First-principles data

Within transition-state theory on r2SCAN+rVV10 (no better than guessing on published processes), the initial uptake of tetrakis(ethylmethylamido)hafnium after the inhibitor bis(dimethylamino)dimethylsilane (100 Pa; a full layer wherever it stays) on bare W(110) versus amorphous Si3N4 with surface densities of 4.3 nm⁻² NH2 and 4.3 nm⁻² NH (precursor at 10 Pa) (remark: this method missed its lab check on sticking probabilities; first steps on ideal surfaces, not a film's selectivity; one patch of a glass that a learned potential made; the slab has a lower form; this approach missed its lab check on selectivity; uptake on W(110) may be too high) is found to have a log10 of the uptake selectivity for W(110) over Si3N4 (ratio of rates) at 150 °C of -19.4, a log10 of the uptake selectivity for W(110) over Si3N4 (ratio of rates) at 250 °C of -16.3 and a log10 of the uptake selectivity for W(110) over Si3N4 (ratio of rates) at 350 °C of -14.1.